SrLaAgSTe2 (space group Cmcm), (010) surface, 7.2 Å film by HSE -> computed E_g (direct) 1.941 eV
MgNi₅As₂ (space group C2/m) by r²SCAN -> density ρ 7.373 g cm⁻³, mean distance to the closest neighbouring atom 2.330 Å, average distance d_avg from As to the 7 nearest atoms 2.343 Å